First-principles data

Rh2NiSe4 (40-1) (space group C2/m, No. 12) by r2SCAN+rVV10 → vacuum work function 5.25 eV
Sc2Co3Ga5 (space group Ibam), (010) surface by r2SCAN → vacuum work function 4.14 eV